Computed values

Ba2CuAgNi2F12 (No. 5) by LDA (remark: doubtful: it includes the strain energy of another functional's geometry) => mixing energy relative to BaAgNiF6 and BaCuNiF6 in the C2 structure 5.460 meV/atom